## ScCu2Al3 (space group P6/mmm)
DFT (r2SCAN) results
volume: 15.6 A^3/atom

## MgZrPdAg (space group F-43m)
DFT (r2SCAN) results
volume: 18.1 A^3/atom